Calculated properties

Calculations on Ba2FeO3 (Immm) with HISS (remark: doubtful: it relaxed to a cell whose proportions differ from the given one's by over 8%; without LO-TO splitting) yield a highest optical phonon frequency at Γ of 454 cm-1.